DFT results

At the HSE level, a neutral vacant Al site (site 4 of 5) in rhombohedral Ga₂Al₅As₇ (space group R3m) (42-atom supercell) shows a calculated max. energy gap near EF of 1.093 eV and a calculated HOMO-LUMO gap of 0.000 eV.
At the PET-OMat-S (machine-learned potential) level, a Pb-for-Zr substitution (site 1 of 4) in trigonal HfZr₄MoN₆ (space group P3m1) (1-in-16 replacement) shows a substitutional energy of 5.60 eV.
According to SevenNet-l3i5 (machine-learned potential), a N-for-O substitution in cubic LaRu₄Cu₃O₁₂ (space group Im3̄) (1-in-24 replacement) has a substitutional energy of 2.71 eV.
At the GGA-PBEsol level, a (010)-oriented surface of orthorhombic Ru₂PtCuAl₂ (space group Cmmm) (thickness t = 12.6 Å) shows a surface energy of 2.54 J m⁻².
At the v2-sregTM level, a (0001)-oriented surface of hexagonal IrZn₂Ge (space group P6₃/mmc) (thickness t = 16.4 Å) shows a DOS near EF (about ±0.2 eV) of 0.197 states/eV per atom.
According to r²SCAN, a (112̄0)-oriented surface of hexagonal SrHgPb (space group P6₃mc) (thickness t = 10.0 Å) has an E_vac − E_VBM of 3.41 eV.
At the DFT-LDA level, monoclinic CuGeO₃ (space group C2/m) (remark: not the ground state; doubtful) shows a harmonic mean of the directional hole effective masses of 2.074 m₀.
According to GGA-PBEsol, Pb5MgTeSe3S2 (space group I4mm) has a formation energy of -0.57 eV per atom.
At the r²SCAN level, the (10-10) surface of Y3NiIn3Sn2 (space group P-62m) (6.5 Å film) (remark: doubtful) shows an E_vac − EF of 3.69 eV.
According to WC, orthorhombic Pt₃Ni (space group Pmmm) has a DOS near EF (about ±0.2 eV) of 1.804 states/eV per atom, a Fermi velocity averaged over the Fermi surface of 2.699 10⁵ m/s, a degree of spin polarisation around EF of -24.42 % and a maximum local spin moment of 0.644 Bohr magnetons.
According to HSEsol, a (100)-oriented surface of monoclinic RbSnCl₃ (space group P2₁/m) (thickness t = 11.0 Å) has an E_vac − E_VBM of 6.58 eV.
At the GAM level, a (001)-oriented surface of clinopyroxene CoGeO₃ (thickness t = 9.9 Å) shows a calculated bandgap of 0.17 eV.